First-principles data

NaMg4PAs2 (space group No. 123) by OFR2 => me* 0.40 m_0